Calculated properties

8H-CSi in #186 by r²SCAN => computed minimum direct band gap 3.287 eV [experimental value: CSi (3C, F-43m): smallest direct gap 6.0 eV (298 K)]
BiPS4 in #63 by r²SCAN (remark: doubtful) => CBM effective mass 0.61 m₀
AlCoNi6 in #123, in the TiNi6Al lattice by GGA-PBE => near-Fermi-level density of states (DOS, window half-width ≈ 0.2 eV) 1.202 states/eV per atom, spin polarisation near the Fermi level -64.20 %, highest spin moment of any atom 1.889 μ_B
1T-PtSe2 in #164 by rev-vdW-DF2 => min. optical phonon freq. at Γ (imag. as negative) 164.3 cm⁻¹
GeHfO4 in #59 by GGA-PBE => min. optical phonon freq. at Γ (imag. as negative) -123.6 cm⁻¹
ordered Ti0.6Zr0.4N in #166 by WC (remark: doubtful: it includes the strain energy of another functional's geometry) => E_form -2.11 eV per atom
Al2Ta in #225 by GGA-PBE => near-Fermi-level density of states (DOS, window half-width ≈ 0.2 eV) 1.065 states/eV per atom, average band velocity magnitude at EF 3.587 10⁵ m/s
GeSiO4 in P21 by GGA-PBE => a-axis length 5.036 Å, b-axis length 8.559 Å, c-axis length 5.151 Å, density 2.823 g cm⁻³